Simulation summary

## h-LuFeO3 (P6_3cm)
r2SCAN+U results
formation energy from the elements: -2.8 eV/atom

## H6 Ni1 V2 (Cm)
DFT-r2SCAN results
magnetic moment: 0.0 Bohr magnetons per atom

## In3 O6 W1 (Cm)
DFT-r2SCAN results
volumetric mass density: 6.36 g/cm3
formation energy with respect to competing phases: 47 meV atom⁻¹
cohesive energy: 5.04 eV/atom
N(E_F): 0.08 per eV per atom

## Be5 P2 Si1 (I-4m2)
r2SCAN+rVV10 results
volume per atom: 13 Å^3/atom

## Cu1 O6 Sr2 Ta1 (Fm-3m)
r2SCAN+U results
formation energy from the elements: -2.7 eV/atom

## Bi2 O5 Zr1 (Pnma)
r2SCAN+rVV10 results
magnetic moment: 0.0 Bohr magnetons per atom

## Ca2 Mn1 Nb1 O6 (01-1) (P1)
DFT-r2SCAN results
γ_surf: 1.2 J/m²

## Ni1 O6 Sb1 Sc2 (R-3)
r2SCAN+U+rVV10 results
volume per atom: 12 Å^3/atom